Simulation summary

MgMn₆O₁₂ in Cc by an independent-particle absorption spectrum (r2SCAN, shifted to HSE06's gap) -> theoretical maximum solar cell efficiency for a film 100 nm thick 5.9 %, calculated optical absorption edge minus bandgap 0.01 eV